DFT results

Crystal & Case & Method & Remark & Result \\
\hline
a free-standing (112) film of 8 cation layers cut from tetragonal (P42/nmc) ZrO2 & indexed on a 3.6 × 3.6 × 5.2 Å cell, with 3 × (O replaced by 2 F) on each face per 37 Å² cell & LDA on r²SCAN+rVV10 geometries & not checked against measurements; it may have no barrier to the lower form; only metastable & surface energy (mean of both faces, relative to the crystal and free HF and H2O at 0 K) -1.15 J/m2; E$_{form}$ referenced to monoclinic P21/c bulk and free molecular HF and H$_{2}$O at 0 K -276.6 meV per cation; reaction energy relative to the bare film per O replaced by 2 F, consuming HF and releasing H$_{2}$O (negative if favorable) -2.267 eV; size of the vacuum-level shift from one face to the other 0.00 eV \\
freestanding HfO$_{2}$ membrane with (001) faces and 8 cation layers, derived from the monoclinic P21/c polymorph & with 2 H2O taken up on each face per 26 Å² cell & one-shot HSE06 on r²SCAN+rVV10 orbitals and geometries & the same calculation in r2SCAN+rVV10 missed its lab check & surface energy (mean of both faces, relative to the crystal and free H2O at 0 K) 0.03 J/m2; average adsorption energy E$_{ads}$ per H$_{2}$O molecule, referenced to the clean slab (negative if favourable) -1.305 eV \\
a free-standing (101) film of 5 cation layers cut from tetragonal (P42/nmc) Hf0.5Zr0.5O2 & indexed on a 3.6 × 3.6 × 5.2 Å cell, Hf and Zr in alternate planes, 2×1 cell, bare & one-shot HSE06 on r²SCAN+rVV10 orbitals and geometries & not checked against measurements & surface energy (mean of both faces) 1.18 J/m2; excess energy over the monoclinic bulk crystal (space group P21/c) 457.6 meV per cation; bulk energy difference ΔE, parent phase minus monoclinic (P21/c) phase 125.9 meV per cation \\